Simulation summary

Electron carriers in Br3CaRb (Pnma) was studied in r2SCAN + SOC, where its maximum power factor divided by relaxation time at 300 K equals 13 ×10¹⁰ W/(m K² s), its maximum power factor divided by relaxation time at 600 K equals 29 ×10¹⁰ W/(m K² s) and its maximum power factor divided by relaxation time at 900 K equals 37 ×10¹⁰ W/(m K² s). Mobile holes (h⁺) in Ba2O7Ta2 (Imma) was studied in r2SCAN + SOC, where its maximum power factor divided by relaxation time at 300 K equals 13 ×10¹⁰ W/(m K² s), its maximum power factor divided by relaxation time at 600 K equals 18 ×10¹⁰ W/(m K² s) and its maximum power factor divided by relaxation time at 900 K equals 22 ×10¹⁰ W/(m K² s).